Simulation summary

Compound, Case, Method, Remark, Proportion of the band due to the named motion [%]
(101)-oriented alpha-cristobalite SiO2 with 4.9 Q3 Si-OH surface sites per nm², "band of the bend of OH bonded to Si (mixed with the Si-O stretch of OH bonded to Si; the higher in wavenumber of 2 such; one mode per cell) at the reacting site after the step O-HfI3* + H2S → O-HfI2(SH)* + HI (earlier: HfI4 binds at O-H and loses I as HI), lateral cell size 1.6 nm²", r²SCAN+rVV10, the product may have lower forms, 57